According to rev-vdW-DF2 on r2SCAN+rVV10 geometries, the reaction Si-O + HF → Si-F + H-O of one molecule with one Si-O bond in amorphous SiO2 of low density (at one 1.61 Å bond picked for a low transition state, with the attacked Si bonded to 4 O, and the leaving O to 2 Si at an angle of 125° to the bond) (remark: not checked against measurements; the glass is a bond-switching model) has a reactant complex energy with respect to the isolated molecule and the empty glass of -0.22 eV.